First-principles data

Task: estimate the optB88-vdW//r2SCAN+rVV10 result for butyltrihydroxysilane adsorbed on amorphous HfO2 with 6.7 OH per nm² (1.19 nm² cell) (remark: not checked against measurements; one patch of a glass that a learned potential made).
Answer: molecular ΔE_ads (negative for binding) -1.92 eV

Task: estimate the HSE06-D3(BJ)//r2SCAN+rVV10 result for MoOF4 adsorbed on amorphous Al2O3 surface bearing 7.2 OH groups per nm² (1.11 nm² of surface per supercell) (remark: not checked against measurements; one patch of a glass that a learned potential made; the reference surface relaxed to a lower form; the slab has a lower form).
Answer: molecular ΔE_ads (negative for binding) -2.10 eV

Q: What does rev-vdW-DF2//r2SCAN+rVV10 give for tetrakis(dimethylamido)molybdenum adsorbed on a full inhibitor layer of bis(dimethylamino)dimethylsilane (bound by SiMe2(NMe2)2 → SiC6H17N2* + ½ H2; 2.0 per nm²), less one molecule per cell, on bare Mo(110) (1.54 nm² cell) (remark: not checked against measurements; the inhibitors move aside, over an unknown barrier)?
A: The molecular ΔE_ads (negative for binding) is -1.42 eV.

Q: What does optB88-vdW//r2SCAN+rVV10 give for bis(ethylcyclopentadienyl)ruthenium adsorbed on a full inhibitor layer of acetic acid (bound by AcOH → C2H3O2* + ½ H2; 6.7 per nm²), less one molecule per cell, on bare Cu(111) surface (1.48 nm² of surface per supercell) (remark: not checked against measurements)?
A: The molecular ΔE_ads (negative for binding) is -0.88 eV.